Within DFT-HSE06, Ge2ON2 (space group Imm2) is found to have a calculated energy gap of 4.2 eV.
Within DFT-r2SCAN, Hf₃Mo₂Ag (space group P4/mmm) is found to have a calculated energy gap of 0.0 eV.
Within DFT-HSE06, Fe₃Cr₂V(PO₄)₆ (space group P1) is found to have a calculated energy gap of 2.5 eV.
BaCaInN (space group Cmcm) was studied in DFT-HSE06, where its calculated energy gap equals 0.0 eV.
CaIn₃Bi₂ (space group C2/c) was studied in r²SCAN+rVV10, where its calculated energy gap equals 0.0 eV.
BaNiUSe₃ (space group Cmcm) was studied in DFT-HSE06 (remark: HSE06 closes the semilocal gap, though in our runs on magnetic salts it nearly always widened so narrow a gap, so its electrons may have settled in another state), where its calculated energy gap equals 0.0 eV.
Fr₂PmAgBr₆ (space group Fm3̄m) was studied in DFT-HSE06 (remark: 4f levels left out), where its calculated energy gap equals 4.5 eV.
Within DFT-HSE06, Rb₃SmDy₂S₆ (space group C2/m) (remark: 4f levels left out) is found to have a calculated energy gap of 3.2 eV.
Within r²SCAN+U, CaY₂VO₆ (space group P1) is found to have a calculated energy gap of 1.4 eV.
Within DFT-HSE06, RuBiSb (space group P21/c) is found to have a calculated energy gap of 0.3 eV.
Within DFT-r2SCAN, ScMnGe (space group Pnma) is found to have a calculated energy gap of 0.0 eV.
Within GW (G0W0 from r²SCAN), Tl₄V₂O₇ (space group P3̄m1) is found to have a calculated energy gap of 4.1 eV.